Computed values

crystal  space group  method  result
BaNi₂Al₃  Cmcm, orthorhombic  DFT (r2SCAN)  atomic volume 18.0 A^3/atom
Ca₅ScMg₆  Immm, orthorhombic  DFT (r2SCAN)  bare Drude plasma energy 4.22 eV; minimum principal-axis bare plasma energy ħω_p,min 4.04 eV; lowest plasmon energy 10.02 eV; plasmonic quality factor −ε1/ε2 at 633 nm 0.72; αs (opaque sample) 33 %; daylight transmittance of a 10 nm film 42 %
TiV₂Cl₆  C2/m, monoclinic  r2SCAN+U+rVV10  density of states effective mass of holes 13 m0; effective valence band density of states (300 K) 1.2e+21 per cm³; energy separation to the next valence band of the same spin 0.08 eV
Sc2Cr3Ge4  P21/c  DFT (r2SCAN)  mean net atomic charge of Sc from Bader analysis 1.52 e; mean net atomic charge of Cr from Bader analysis 0.65 e; mean net atomic charge of Ge from Bader analysis -1.25 e
Sc2Mg2IrIn6  P4/mmm  DFT (r2SCAN)  heat of formation -0.41 eV atom⁻¹
TlAuSe  Imma, orthorhombic  r2SCAN+rVV10  density of states at the Fermi level with spin-orbit coupling 0.04 per eV per atom
CrNpOS₂  C2/m, monoclinic  DFT (r2SCAN)  electronic density of states at the Fermi level N(EF) 0.030 per eV per atom
Zr₄SnC₂Bi  P6̄m2, hexagonal  DFT (r2SCAN)  elastic constant C11 217 GPa; elastic constant C12 87.0 GPa; elastic constant C13 83.1 GPa; elastic constant C33 225 GPa; elastic constant C44 82.1 GPa
Ce₂AmO₆  P3̄m1, trigonal  DFT (r2SCAN)  heat of formation -3.50 eV atom⁻¹
Ni₃Fe₄(PO₄)₆  P1̄, triclinic  hybrid DFT (HSE06)  size of the largest magnetic moment inside any iron atomic sphere 4.00 μ_B; size of the largest magnetic moment inside any nickel atomic sphere 1.76 μ_B; size of the largest magnetic moment inside any oxygen atomic sphere 0.12 μ_B
Au₂BiSb  Pmmn, orthorhombic  r2SCAN+rVV10  Sb 5s orbital occupancy per atom 1.9; Sb 5s-band center vs. EF (occupied states) -9.44 eV; Sb 5p orbital occupancy per atom 3.4; Sb 5p-band center vs. EF (occupied states) -3.65 eV
LaPdSiN  P4/nmm, tetragonal  DFT (r2SCAN)  zz component of the La electric-field-gradient tensor in its principal axis system -11.5 ×10²¹ V/m²; ηQ(La) 0.00; absolute value of the nuclear quadrupole coupling constant of lanthanum 57.2 MHz; La NQR frequency ν_NQR (highest line) 12.3 MHz; zz component of the Si electric-field-gradient tensor in its principal axis system -2.86 ×10²¹ V/m²; ηQ(Si) 0.00
CsCoMnCl₆  C2, monoclinic  r2SCAN+U+rVV10  zz component of the Cs electric-field-gradient tensor in its principal axis system -8.31 ×10²¹ V/m²; ηQ(Cs) 0.04; absolute value of the nuclear quadrupole coupling constant of cesium 0.690 MHz; Cs NQR frequency ν_NQR (highest line) 0.148 MHz; zz component of the Co electric-field-gradient tensor in its principal axis system -8.57 ×10²¹ V/m²; ηQ(Co) 0.28
ScW₂Fe₉  R3̄m, rhombohedral  DFT (r2SCAN)  Sc 3d orbital occupancy per atom 1.9; Sc 3d-band center vs. EF (occupied states) -2.10 eV; W 5d orbital occupancy per atom 5.1; W 5d-band center vs. EF (occupied states) -2.61 eV; Fe 3d orbital occupancy per atom 6.8; Fe 3d-band center vs. EF (occupied states) -2.55 eV
LaRhPdSn2  P21/m  DFT (r2SCAN)  ρ 8.70 g/cc
Ca₂LaMoO₆  P1̄, triclinic  hybrid DFT (HSE06)  size of the largest magnetic moment inside any molybdenum atomic sphere 0.52 μ_B